AM05 gives the (010) surface plane of intermetallic Fe2Co (Fmmm) (7.9 Å film) a calculated energy band gap of 0.00 eV.
PBEsol gives the (110) surface plane of B2 CoAl (10.1 Å film) (remark: doubtful: it includes the strain energy of another functional's geometry) a surface formation energy of 2.44 J m-2.